Calculated properties

| Crystal | Method | Energy relative to the initial configuration [eV] |
|---|---|---|
| Si: the Si(001) surface with 2 F and 2 O added, structure ec1e0a | PBEsol | -0.36 |